Simulation summary

Experiment gives Sn (I41/amd) a mean surface energy of 0.685 J/m² (at the melting point). At the PET-OMat-S (machine-learned potential) level, the (100) surface of beta-Sn (space group I41/amd) (11.6 Å film) shows a surface formation energy of 0.37 J m⁻².
According to PBE+D3(BJ), Sn3S4Se2 (space group #12) has a volume of 23.6 Å^3/atom.
At the PW91 level, the (010) surface of PtPdGeSi (space group Pmc21) (6.1 Å film) (remark: doubtful: it includes the strain energy of another functional's geometry) shows a surface formation energy of 1.42 J m⁻².
According to DFT (LDA), a 2D sheet of NaSbSeTe (space group #31) (number of layers: 1) has a formation enthalpy of -0.48 eV per atom.